Computed values

PBEsol run on orthorhombic Li2MgCl4 (Pmn21) finished: magnetic moment = 0.00 μB/atom
r2SCAN+rVV10 run on trigonal Li2ThN2 (P-3m1) finished: magnetic moment = 0.00 μB/atom
r2SCAN+rVV10 run on tetragonal KMg2InP (P4/nmm) finished: magnetic moment = 0.00 μB/atom
r²SCAN run on tetragonal LuZnAlH (P4/nmm) finished: magnetic moment = 0.00 μB/atom
PBEsol run on LaBeB3O7 (Pc) finished: magnetic moment = 0.00 μB/atom
rev-vdW-DF2 run on KNaCu4S4 (P2/m) finished: magnetic moment = 0.00 μB/atom
r²SCAN run on L21 Cu2TiIn finished: magnetic moment = 0.00 μB/atom
r²SCAN run on half-Heusler TiIrAs (F-43m) finished: magnetic moment = 0.00 μB/atom